First-principles data

formula & symmetry & functional & calculated widest gap near the Fermi level [eV] & calculated gap between filled and empty levels [eV] \\
\hline
Sc5InN6 & P-3m1 & DFT (PBEsol) & 0.252 & 0.252 \\